{"formula": "MgCd2ZnSe4", "sg": "I-4", "xc": "perturbation theory (r2SCAN)", "electronic relative permittivity εel provided to AMSET": 5.8}
{"formula": "ordered PdIn₀.₅Ga₀.₅", "sg": "P6₃/mmc, no. 194", "case": "(20-23) face", "xc": "r2SCAN meta-GGA", "surface energy γ [J m-2]": 1.25}